Calculated properties

reaction Ir(MeCp)(cod)* → Ir(cyclo[CCH2CH2CHCHCH2CH2CH])(MeCp)* + H* on Ir(100), cod: 1,5-cyclooctadiene by RPBE//rev-vdW-DF2 (remark: this method puts whole depositions too far uphill; an adsorbate's ring lies on the surface, and has nearly left its metal) => surface reaction energy ΔE, each adsorbate in its own cell -2.00 eV